DFT results

| Compound | Functional | Free energy of segregation to grain boundaries [eV] | Segregation energy at the deepest site [eV] | Volume added per dissolved atom [Å³] |
|---|---|---|---|---|
| Zn-doped Cu at 550 K | DFT (r2SCAN) | -0.129 | -0.183 | 1.91 |
| F-doped Cu at 800 K | DFT (r2SCAN) | -0.884 | -1.23 | 0.606 |
| Br-doped Al at 900 K | DFT (r2SCAN) | -1.58 | -1.93 | 12.8 |
| H-doped Ni at 600 K | DFT (r2SCAN) | -0.286 | -0.306 | 2.16 |